Q: What does r2SCAN meta-GGA give for CaAu<sub>10</sub>In in Pmmm?
A: The average imaginary part of the interband relative permittivity (800–2500 nm) is 43.

Q: What does r2SCAN meta-GGA give for Ti<sub>3</sub>Ir<sub>4</sub>Zn in Pmma?
A: The average imaginary part of the interband relative permittivity (800–2500 nm) is 31.

Q: What does r2SCAN meta-GGA give for Rh2CuB in Cmcm?
A: The average imaginary part of the interband relative permittivity (800–2500 nm) is 35.

Q: What does r2SCAN meta-GGA give for NbV<sub>3</sub>C<sub>2</sub>P<sub>2</sub> in P3m1?
A: The average imaginary part of the interband relative permittivity (800–2500 nm) is 38.

Q: What does r2SCAN meta-GGA give for LiMgPtGe in F-43m?
A: The average imaginary part of the interband relative permittivity (800–2500 nm) is 11.

Q: What does r2SCAN meta-GGA give for SrRhAs in I4<sub>1</sub>md?
A: The average imaginary part of the interband relative permittivity (800–2500 nm) is 28.

Q: What does r2SCAN meta-GGA give for Zr2Pd3Au2 in C2/m?
A: The average imaginary part of the interband relative permittivity (800–2500 nm) is 23.

Q: What does r2SCAN meta-GGA give for La<sub>2</sub>Zn<sub>5</sub>Al<sub>3</sub> in Ibam?
A: The average imaginary part of the interband relative permittivity (800–2500 nm) is 24.

Task: estimate the r2SCAN+rVV10 result for Y2AlTe in Cmcm.
Answer: average imaginary part of the interband relative permittivity (800–2500 nm) 19

Q: What does r2SCAN meta-GGA give for Sc<sub>2</sub>TaWC<sub>4</sub> in P2/m?
A: The average imaginary part of the interband relative permittivity (800–2500 nm) is 11.

Task: estimate the r2SCAN meta-GGA result for La<sub>2</sub>Pt<sub>4</sub>CuAs<sub>3</sub> in P-4m2.
Answer: average imaginary part of the interband relative permittivity (800–2500 nm) 25

Q: What does r2SCAN meta-GGA give for TmCoSi2 in Cmcm?
A: The average imaginary part of the interband relative permittivity (800–2500 nm) is 24.

Q: What does r2SCAN meta-GGA give for Ti<sub>2</sub>IrB<sub>2</sub> in P4/mbm?
A: The average imaginary part of the interband relative permittivity (800–2500 nm) is 28.

Task: estimate the r2SCAN meta-GGA result for SrScGa<sub>2</sub>Al<sub>2</sub> in P-3m1.
Answer: average imaginary part of the interband relative permittivity (800–2500 nm) 30

Task: estimate the r2SCAN meta-GGA result for LaAuSn in P63/mmc.
Answer: average imaginary part of the interband relative permittivity (800–2500 nm) 31

Task: estimate the r2SCAN meta-GGA result for La<sub>3</sub>Cu<sub>2</sub>Si<sub>4</sub> in C2/m.
Answer: average imaginary part of the interband relative permittivity (800–2500 nm) 30

Q: What does r2SCAN meta-GGA give for Ba<sub>5</sub>Sr<sub>2</sub>In<sub>5</sub> in R-3m?
A: The average imaginary part of the interband relative permittivity (800–2500 nm) is 37.

Task: estimate the r2SCAN meta-GGA result for Zr<sub>5</sub>RhSb<sub>3</sub> in P6<sub>3</sub>/mcm.
Answer: average imaginary part of the interband relative permittivity (800–2500 nm) 34

Q: What does r2SCAN meta-GGA give for LaRuIn<sub>2</sub> in Cmcm?
A: The average imaginary part of the interband relative permittivity (800–2500 nm) is 22.

Task: estimate the r2SCAN meta-GGA result for CaAgAu3 in Cmcm.
Answer: average imaginary part of the interband relative permittivity (800–2500 nm) 42

Q: What does r2SCAN meta-GGA give for WCr in Imma?
A: The average imaginary part of the interband relative permittivity (800–2500 nm) is 48.

Task: estimate the r2SCAN meta-GGA result for Hf3Zr2As2 in C2/m.
Answer: average imaginary part of the interband relative permittivity (800–2500 nm) 38

Q: What does r2SCAN meta-GGA give for NbV<sub>5</sub>Ir<sub>2</sub> in P-4m2?
A: The average imaginary part of the interband relative permittivity (800–2500 nm) is 63.

Task: estimate the r2SCAN+rVV10 result for BiUTe in P4/nmm.
Answer: average imaginary part of the interband relative permittivity (800–2500 nm) 20